GGA-PBEsol gives Mg5CdHg2Se8 in Cm a directionally averaged hole effective mass (harmonic mean) of 0.225 m₀ and a formation energy referenced to the R3m phases of Cd₃HgSe₄ and Mg₃HgSe₄ of 0.579 meV atom⁻¹.
PBEsol+DMFT predicts that the titanium manganese ruthenium silicide TiMnRuSi in F4̄3m, No. 216 has a largest paramagnetic-state d-shell local moment at long times of 0.861 μ_B and a maximum instantaneous local moment of a d shell of 2.050 μ_B.